DFT (PBEsol) gives Al<sub>2</sub>NP (space group R-3m) a volume of 11.8 A^3/atom.